Calculated properties

W3S4Se2, 2D slab, biaxial strain ε∥ = +2.4%; DFT (PBEsol) (remark: doubtful); electron affinity χ 3.8 eV
α-Hf; AM05; ρλ product along [001] 11.21 10⁻¹⁶ Ω m²